First-principles data

Crystal, Space group, System, Method, Remark, Result
alpha-quartz SiO2, -, magnesium–zirconium defect pair (MgSi–ZrSi), r²SCAN, Mg_Si–Zr_Si(0) has rearranged away from the named sites; the host may rearrange around Mg_Si–Zr_Si(0), metastable (0/−1) defect level above the top of the valence band 2.69 eV
β-Ga2O3, C2/m, carbon–carbon defect pair (CO–CO), HSE, C_O–C_O(+4) may not be converged; the host may rearrange around C_O–C_O(+4), metastable (+5/+4) defect level above the top of the valence band 0.36 eV; metastable (+5/+4) defect level below the bottom of the conduction band 3.82 eV; metastable (+4/+3) defect level above the top of the valence band 2.19 eV; metastable (+4/+3) defect level below the bottom of the conduction band 2.00 eV
HfSiO4, I41/amd, Al on Si's site next to interstitial H, HSE, -, metastable (0/−1) defect level above the top of the valence band 6.79 eV; metastable (0/−1) defect level below the bottom of the conduction band 0.45 eV; metastable (−1/−2) defect level above the top of the valence band 3.79 eV; metastable (−1/−2) defect level below the bottom of the conduction band 3.45 eV
monoclinic ZrO2, P21/c, germanium–vacancy defect pair (GeZr–VO), r²SCAN, -, metastable (+2/+1) defect level above the top of the valence band 2.69 eV; metastable (+1/0) defect level above the top of the valence band 1.97 eV